Simulation summary

Q: What does LDA (VWN) give for CuFeCoGe2 (Pmma, orthorhombic)?
A: The D(E) averaged from about 0.4 eV below to about 0.4 eV above EF is 0.669 states/eV per atom.